Simulation summary

According to r2SCAN meta-GGA, Ba3ScRhO6 in R-3c has a ⟨q_Bader⟩(Ba) of 1.53 e, a ⟨q_Bader⟩(Sc) of 2.01 e, a ⟨q_Bader⟩(Rh) of 1.20 e and a ⟨q_Bader⟩(O) of -1.30 e.

At the r2SCAN meta-GGA level, CrNi6Cu in P4/mmm shows a ⟨q_Bader⟩(Cr) of 0.87 e, a ⟨q_Bader⟩(Ni) of -0.15 e and a ⟨q_Bader⟩(Cu) of 0.02 e.

According to r²SCAN+rVV10, triclinic Bi2N2Se3 in P-1 has a ⟨q_Bader⟩(Bi) of 1.14 e, a ⟨q_Bader⟩(N) of -0.03 e and a ⟨q_Bader⟩(Se) of -0.74 e.

According to r2SCAN meta-GGA, V5Ir in Cmmm has a ⟨q_Bader⟩(V) of 0.39 e and a ⟨q_Bader⟩(Ir) of -1.93 e.